Simulation summary

alpha-gallium(III) nitride, As atom occupying a Ga lattice site (As(Ga)), defect charge +2, conc. 1E20 cm-3, w/o free-carrier scattering, directional avg. by r²SCAN + T-matrix and Boltzmann transport (remark: this method missed its lab check on dopants that give free carriers; the defect's scattering is probably a little low) → κ_L (300 K, boundary MFP 20 nm) 18.3 W/m-K, κ_L (300 K, boundary MFP 100 nm) 46.1 W/m-K, κ_L (300 K, boundary MFP 1000 nm) 101 W/m-K